Relaxed structures from a DFT study of the reaction Ta(NMe2)5 → Ta(NMe2)4* + NMe2* (dissociative adsorption) on bare wurtzite ZnO(10-10)

They can include metastable forms and reference structures, such as a clean host or a free molecule. Learned potentials proposed many of the starting structures, and made any amorphous part.

A slab (C10H30N5O64TaZn64), relaxed in r2SCAN+rVV10 with the first 64 atoms held:
174
Lattice="12.9027 0 0 0 10.3924 0 0 0 27.5" pbc="T T F"
O 1.611 1.972 6
O 4.837 1.972 6
O 8.062 1.972 6
O 11.288 1.972 6
O 1.611 7.168 6
O 4.837 7.168 6
O 8.062 7.168 6
O 11.288 7.168 6
Zn 1.607 0.163 6.344
Zn 4.833 0.163 6.344
Zn 8.059 0.163 6.344
Zn 11.284 0.163 6.344
Zn 1.607 5.359 6.344
Zn 4.833 5.359 6.344
Zn 8.059 5.359 6.344
Zn 11.284 5.359 6.344
Zn 3.224 2.578 6.815
Zn 6.45 2.578 6.815
Zn 9.675 2.578 6.815
Zn 12.901 2.578 6.815
Zn 3.224 7.774 6.815
Zn 6.45 7.774 6.815
Zn 9.675 7.774 6.815
Zn 12.901 7.774 6.815
O 3.22 4.541 6.964
O 6.446 4.541 6.964
O 9.671 4.541 6.964
O 12.897 4.541 6.964
O 3.22 9.737 6.964
O 6.446 9.737 6.964
O 9.671 9.737 6.964
O 12.897 9.737 6.964
O 0.003 1.941 8.765
O 3.228 1.941 8.765
O 6.454 1.941 8.765
O 9.68 1.941 8.765
O 0.003 7.137 8.765
O 3.228 7.137 8.765
O 6.454 7.137 8.765
O 9.68 7.137 8.765
Zn -0.001 5.179 8.878
Zn 3.225 5.179 8.878
Zn 6.45 5.179 8.878
Zn 9.676 5.179 8.878
Zn -0.001 10.376 8.878
Zn 3.225 10.376 8.878
Zn 6.45 10.376 8.878
Zn 9.676 10.376 8.878
Zn 1.616 2.556 9.675
Zn 4.841 2.556 9.675
Zn 8.067 2.556 9.675
Zn 11.293 2.556 9.675
Zn 1.616 7.752 9.675
Zn 4.841 7.752 9.675
Zn 8.067 7.752 9.675
Zn 11.293 7.752 9.675
O 1.612 4.53 9.758
O 4.838 4.53 9.758
O 8.064 4.53 9.758
O 11.289 4.53 9.758
O 1.612 9.726 9.758
O 4.838 9.726 9.758
O 8.064 9.726 9.758
O 11.289 9.726 9.758
O 11.284 1.939 11.549
O 1.579 1.929 11.563
O 4.843 1.923 11.557
O 8.085 1.938 11.569
Zn 1.622 5.165 11.643
Zn 4.828 5.159 11.643
Zn 8.051 5.176 11.633
Zn 11.298 5.182 11.622
O 1.59 7.137 11.568
O 4.82 7.13 11.553
O 11.338 7.149 11.565
O 8.074 7.154 11.579
Zn 1.608 10.345 11.634
Zn 4.835 10.338 11.645
Zn 8.068 10.357 11.623
Zn 11.319 10.369 11.606
Zn 3.212 2.555 12.424
Zn 6.454 2.577 12.425
Zn 6.42 7.771 12.439
Zn 9.728 7.766 12.436
Zn 9.705 2.612 12.452
Zn 12.868 2.608 12.465
O 3.228 4.511 12.543
O 9.676 4.566 12.531
O 12.895 4.564 12.545
Zn 3.196 7.771 12.487
O 3.219 9.739 12.54
O 6.469 9.734 12.543
O 9.712 9.739 12.529
O 6.452 4.536 12.554
Zn 0.026 7.742 12.581
O 12.883 9.719 12.559
Zn 9.628 0.035 14.342
O 3.205 1.857 14.33
O 12.839 1.909 14.33
O 3.224 7.153 14.332
O 9.753 7.175 14.337
O 6.47 1.929 14.352
O 9.676 1.972 14.357
O 6.414 7.137 14.355
Zn 0.133 10.357 14.399
Zn 3.224 5.211 14.487
Zn 6.414 5.174 14.5
Zn 9.719 5.174 14.452
Zn 12.871 5.192 14.478
O 12.885 7.2 14.493
Zn 3.203 10.256 14.506
Zn 6.47 10.343 14.477
Zn 1.59 2.721 14.86
Zn 4.803 2.707 14.919
Zn 8.055 2.838 14.898
Zn 8.068 7.875 14.874
Zn 4.797 7.908 15.114
O 1.595 4.521 15.212
Zn 11.274 2.657 15.32
O 4.82 4.511 15.308
O 8.078 4.634 15.31
O 11.286 4.564 15.339
O 1.591 9.645 15.329
O 8.134 9.698 15.254
O 4.871 9.771 15.323
Zn 11.288 7.696 15.392
Zn 1.641 7.69 15.524
O 11.299 9.96 15.541
H 8.361 1.257 16.777
H 0.598 1.507 16.939
H 9.376 6.296 17.038
H 4.38 7.269 17.023
N 11.427 1.89 17.232
H 0.191 3.224 17.195
H 8.69 7.947 17.152
N 2.237 7.141 17.282
H 3.502 8.813 17.309
H 1.141 9.729 17.344
N 10.799 7.871 17.355
Ta 11.029 10.102 17.407
H 7.282 0.08 17.505
C 12.85 2.194 17.491
H 2.959 5.133 17.455
C 9.464 7.27 17.535
H 1.221 5.339 17.615
C 3.485 7.75 17.57
C 8.119 0.753 17.713
C 2.177 5.811 17.842
H 11.702 5.997 17.758
H 9.59 2.763 17.856
H 12.797 7.372 17.912
H 10.984 3.824 17.958
C 10.649 2.793 18.101
C 11.773 7.038 18.091
N 9.273 0.016 18.199
C 0.958 9.747 18.425
H 7.815 1.499 18.458
H 0.185 2.086 18.557
H 9.254 7.108 18.6
H 3.787 7.646 18.628
N 12.454 9.973 18.729
H 1.292 8.783 18.82
H 1.563 0.156 18.865
H 2.297 5.848 18.942
H 10.773 2.535 19.164
H 11.576 7.064 19.173
H 8.047 9.18 19.38
C 8.973 9.758 19.47
H 9.762 9.063 19.763
C 12.239 10.098 20.162
H 8.84 0.107 20.268
H 11.241 0.072 20.397
H 0.054 0.423 20.575
H 12.396 9.138 20.669

A slab (C10H30N5O64TaZn64), relaxed in r2SCAN+rVV10 with the first 64 atoms held:
174
Lattice="12.9027 0 0 0 10.3924 0 0 0 27.5" pbc="T T F"
O 1.611 1.972 6
O 4.837 1.972 6
O 8.062 1.972 6
O 11.288 1.972 6
O 1.611 7.168 6
O 4.837 7.168 6
O 8.062 7.168 6
O 11.288 7.168 6
Zn 1.607 0.163 6.344
Zn 4.833 0.163 6.344
Zn 8.059 0.163 6.344
Zn 11.284 0.163 6.344
Zn 1.607 5.359 6.344
Zn 4.833 5.359 6.344
Zn 8.059 5.359 6.344
Zn 11.284 5.359 6.344
Zn 3.224 2.578 6.815
Zn 6.45 2.578 6.815
Zn 9.675 2.578 6.815
Zn 12.901 2.578 6.815
Zn 3.224 7.774 6.815
Zn 6.45 7.774 6.815
Zn 9.675 7.774 6.815
Zn 12.901 7.774 6.815
O 3.22 4.541 6.964
O 6.446 4.541 6.964
O 9.671 4.541 6.964
O 12.897 4.541 6.964
O 3.22 9.737 6.964
O 6.446 9.737 6.964
O 9.671 9.737 6.964
O 12.897 9.737 6.964
O 0.003 1.941 8.765
O 3.228 1.941 8.765
O 6.454 1.941 8.765
O 9.68 1.941 8.765
O 0.003 7.137 8.765
O 3.228 7.137 8.765
O 6.454 7.137 8.765
O 9.68 7.137 8.765
Zn -0.001 5.179 8.878
Zn 3.225 5.179 8.878
Zn 6.45 5.179 8.878
Zn 9.676 5.179 8.878
Zn -0.001 10.376 8.878
Zn 3.225 10.376 8.878
Zn 6.45 10.376 8.878
Zn 9.676 10.376 8.878
Zn 1.616 2.556 9.675
Zn 4.841 2.556 9.675
Zn 8.067 2.556 9.675
Zn 11.293 2.556 9.675
Zn 1.616 7.752 9.675
Zn 4.841 7.752 9.675
Zn 8.067 7.752 9.675
Zn 11.293 7.752 9.675
O 1.612 4.53 9.758
O 4.838 4.53 9.758
O 8.064 4.53 9.758
O 11.289 4.53 9.758
O 1.612 9.726 9.758
O 4.838 9.726 9.758
O 8.064 9.726 9.758
O 11.289 9.726 9.758
O 1.573 1.929 11.571
O 4.844 1.927 11.558
O 8.085 1.942 11.565
O 11.296 1.941 11.552
Zn 1.617 5.161 11.646
Zn 4.823 5.161 11.644
Zn 8.051 5.179 11.633
Zn 11.312 5.18 11.625
O 1.593 7.132 11.565
O 4.82 7.132 11.555
O 11.346 7.147 11.565
O 8.071 7.155 11.575
Zn 1.6 10.342 11.635
Zn 4.843 10.342 11.641
Zn 8.065 10.363 11.619
Zn 11.303 10.371 11.603
Zn 3.211 2.557 12.424
Zn 6.456 2.586 12.424
Zn 9.709 2.625 12.438
Zn 6.42 7.774 12.438
Zn 9.729 7.76 12.426
Zn 12.87 2.598 12.494
O 3.224 4.512 12.55
O 9.681 4.578 12.523
Zn 3.193 7.768 12.494
O 3.222 9.736 12.515
O 6.473 9.738 12.55
O 9.7 9.734 12.527
O 12.866 9.717 12.548
O 6.45 4.544 12.552
O 12.9 4.553 12.565
Zn 0.035 7.738 12.585
Zn 9.612 0.059 14.329
O 3.212 1.868 14.332
O 6.475 1.938 14.348
O 9.693 1.986 14.324
O 3.223 7.145 14.341
O 9.743 7.171 14.327
O 12.849 1.896 14.385
Zn 9.724 5.167 14.448
O 6.428 7.153 14.357
Zn 0.087 10.337 14.393
Zn 3.218 5.205 14.496
Zn 6.421 5.185 14.499
Zn 12.879 5.179 14.505
O 0.011 7.184 14.492
Zn 3.206 10.265 14.47
Zn 6.467 10.358 14.48
Zn 1.601 2.717 14.894
Zn 4.813 2.719 14.919
Zn 8.069 2.83 14.899
Zn 8.078 7.903 14.876
Zn 4.8 7.911 15.099
O 1.588 9.636 15.239
Zn 11.289 2.63 15.348
O 1.601 4.514 15.26
O 4.826 4.523 15.309
O 11.284 4.541 15.347
O 8.08 4.635 15.296
O 8.133 9.73 15.289
O 4.864 9.775 15.301
Zn 11.298 7.683 15.351
O 11.219 9.929 15.537
Zn 1.657 7.72 15.551
H 1.037 0.482 16.987
H 8.831 1.793 16.97
H 4.411 7.276 17.014
H 8.784 7.77 17.116
H 9.496 3.435 17.189
H 9.536 6.164 17.186
N 10.934 1.857 17.258
N 2.277 7.281 17.342
N 10.899 7.799 17.318
H 3.639 8.885 17.252
H 7.785 9.762 17.268
Ta 11.02 10.032 17.418
C 9.579 2.389 17.508
H 3.017 5.279 17.463
H 11.909 5.952 17.503
C 9.588 7.187 17.577
C 3.569 7.839 17.561
H 1.285 5.454 17.688
H 0.015 7.374 17.84
H 12.899 2.41 17.852
H 11.711 3.705 17.94
C 2.24 5.939 17.89
C 1.069 0.091 18.003
C 11.92 6.947 17.961
H 1.761 9.638 17.989
C 11.863 2.635 18.104
C 7.984 9.921 18.328
N 12.661 10.013 18.439
H 7.456 0.436 18.647
H 9.317 2.339 18.572
H 3.897 7.763 18.614
N 9.412 10.075 18.561
H 1.428 0.86 18.698
H 9.377 7.159 18.655
H 7.585 9.084 18.914
H 2.402 5.96 18.983
H 11.714 6.823 19.034
H 11.715 2.426 19.174
H 0.654 8.663 19.749
C 12.756 9.41 19.763
C 9.662 0.028 19.958
H 11.833 8.906 20.048
H 10.681 0.379 20.122
H 8.993 0.841 20.263
H 0.092 10.171 20.516
H 9.475 9.566 20.622

A slab (C10H30N5O64TaZn64), relaxed in r2SCAN+rVV10 with the first 64 atoms held:
174
Lattice="12.9027 0 0 0 10.3924 0 0 0 27.5" pbc="T T F"
O 1.611 1.972 6
O 4.837 1.972 6
O 8.062 1.972 6
O 11.288 1.972 6
O 1.611 7.168 6
O 4.837 7.168 6
O 8.062 7.168 6
O 11.288 7.168 6
Zn 1.607 0.163 6.344
Zn 4.833 0.163 6.344
Zn 8.059 0.163 6.344
Zn 11.284 0.163 6.344
Zn 1.607 5.359 6.344
Zn 4.833 5.359 6.344
Zn 8.059 5.359 6.344
Zn 11.284 5.359 6.344
Zn 3.224 2.578 6.815
Zn 6.45 2.578 6.815
Zn 9.676 2.578 6.815
Zn 12.901 2.578 6.815
Zn 3.224 7.774 6.815
Zn 6.45 7.774 6.815
Zn 9.676 7.774 6.815
Zn 12.901 7.774 6.815
O 3.22 4.541 6.964
O 6.446 4.541 6.964
O 9.672 4.541 6.964
O 12.897 4.541 6.964
O 3.22 9.737 6.964
O 6.446 9.737 6.964
O 9.672 9.737 6.964
O 12.897 9.737 6.964
O 0.003 1.941 8.765
O 3.228 1.941 8.765
O 6.454 1.941 8.765
O 9.68 1.941 8.765
O 0.003 7.137 8.765
O 3.228 7.137 8.765
O 6.454 7.137 8.765
O 9.68 7.137 8.765
Zn -0.001 5.179 8.878
Zn 3.225 5.179 8.878
Zn 6.45 5.179 8.878
Zn 9.676 5.179 8.878
Zn -0.001 10.376 8.878
Zn 3.225 10.376 8.878
Zn 6.45 10.376 8.878
Zn 9.676 10.376 8.878
Zn 1.616 2.556 9.675
Zn 4.841 2.556 9.675
Zn 8.067 2.556 9.675
Zn 11.293 2.556 9.675
Zn 1.616 7.752 9.675
Zn 4.841 7.752 9.675
Zn 8.067 7.752 9.675
Zn 11.293 7.752 9.675
O 1.612 4.53 9.758
O 4.838 4.53 9.758
O 8.064 4.53 9.758
O 11.289 4.53 9.758
O 1.612 9.726 9.758
O 4.838 9.726 9.758
O 8.064 9.726 9.758
O 11.289 9.726 9.758
O 11.284 1.938 11.549
O 1.578 1.929 11.563
O 4.842 1.923 11.557
O 8.084 1.938 11.568
Zn 1.621 5.166 11.643
Zn 4.827 5.159 11.643
Zn 8.05 5.176 11.633
Zn 11.298 5.183 11.622
O 1.59 7.137 11.568
O 4.82 7.13 11.553
O 11.339 7.15 11.565
O 8.073 7.153 11.579
Zn 1.607 10.344 11.634
Zn 4.835 10.338 11.645
Zn 8.068 10.357 11.623
Zn 11.319 10.369 11.607
Zn 3.212 2.555 12.425
Zn 6.453 2.577 12.425
Zn 6.419 7.771 12.44
Zn 9.728 7.766 12.435
Zn 9.704 2.613 12.451
Zn 12.868 2.608 12.465
O 3.227 4.511 12.543
O 9.676 4.567 12.531
O 12.894 4.565 12.544
Zn 3.196 7.772 12.488
O 3.218 9.739 12.541
O 6.468 9.734 12.543
O 9.712 9.739 12.528
O 6.451 4.536 12.554
Zn 0.026 7.742 12.582
O 12.882 9.719 12.56
Zn 9.627 0.036 14.34
O 3.204 1.857 14.331
O 12.838 1.91 14.331
O 3.223 7.154 14.334
O 9.753 7.175 14.337
O 6.47 1.928 14.352
O 9.675 1.972 14.355
O 6.412 7.137 14.355
Zn 0.134 10.358 14.4
Zn 3.224 5.211 14.487
Zn 6.413 5.174 14.5
Zn 9.718 5.174 14.451
Zn 12.87 5.193 14.479
O 12.885 7.201 14.495
Zn 3.201 10.256 14.507
Zn 6.47 10.342 14.477
Zn 1.589 2.722 14.86
Zn 4.803 2.705 14.919
Zn 8.055 2.839 14.898
Zn 8.067 7.873 14.874
Zn 4.797 7.908 15.12
O 1.594 4.523 15.211
Zn 11.272 2.657 15.319
O 4.819 4.509 15.309
O 8.077 4.635 15.309
O 11.285 4.564 15.338
O 1.59 9.646 15.333
O 8.134 9.697 15.254
O 4.87 9.772 15.323
Zn 11.286 7.701 15.39
Zn 1.641 7.691 15.527
O 11.297 9.96 15.54
H 8.349 1.253 16.775
H 0.588 1.509 16.944
H 9.38 6.294 17.033
H 4.383 7.273 17.018
N 11.416 1.891 17.232
H 0.181 3.225 17.199
H 8.688 7.941 17.157
N 2.241 7.142 17.286
H 3.503 8.816 17.309
H 2.969 5.135 17.432
N 10.798 7.872 17.356
H 1.134 9.724 17.35
Ta 11.023 10.099 17.405
H 7.274 0.074 17.504
C 12.839 2.195 17.494
C 9.465 7.266 17.535
H 1.232 5.336 17.62
C 3.488 7.754 17.569
C 8.11 0.748 17.711
H 11.71 6 17.745
H 9.578 2.767 17.846
C 2.191 5.808 17.836
H 12.799 7.377 17.909
H 10.973 3.825 17.958
C 10.636 2.794 18.098
C 11.776 7.038 18.086
N 9.265 0.013 18.196
C 0.95 9.749 18.43
H 7.805 1.493 18.457
H 0.172 2.087 18.561
H 9.258 7.098 18.599
H 3.795 7.649 18.626
N 12.445 9.974 18.73
H 1.284 8.788 18.833
H 1.553 0.162 18.866
H 2.329 5.836 18.934
H 10.752 2.534 19.161
H 11.58 7.057 19.168
H 8.04 9.175 19.376
C 8.965 9.754 19.466
H 9.754 9.061 19.762
C 12.223 10.108 20.162
H 8.831 0.103 20.264
H 11.224 0.083 20.39
H 0.037 0.436 20.573
H 12.377 9.152 20.677
